HSE06 gives As on Ga's site next to Sn on Ga's site in zinc-blende GaAs in F-43m (charge 0, spin 1/2, about Cs symmetry, nucleus: As with 3 Ga at 2.44 to 2.45 Å and 1 As at 2.51 Å, 2.51 Å from the atom with the most spin) a quadrupole coupling eQVzz/h of ⁷⁵As of 50.7 MHz, a field-gradient asymmetry η of 0.25, a net spin on the atom (in its Voronoi cell) of 0.106 electrons, a net s spin on the atom (in its PAW sphere) of 0.005 electrons, a net p spin on the atom (in its PAW sphere) of 0.048 electrons and a net d spin on the atom (in its PAW sphere) of 0.001 electrons.